{"compound": "BaHgSe2", "space_group": "Pmc21", "system": "Ba vacancy, site 2a at 0 0.39 0.32", "method": "r2SCAN+rVV10 with HSE06 band edges", "zero-phonon transition energy for electron capture by the q = +2 defect [eV]": 0.81, "relaxation energy for electron capture in charge state +2 [eV]": 0.90, "mean energy of the phonons coupled to electron capture by a center of charge +2 [meV]": 7, "lower bound on the Huang–Rhys factor S for electron capture in charge state +2": 127.0, "configuration-coordinate crossing-point barrier for electron capture by the +2 charge state [eV]": 0.00}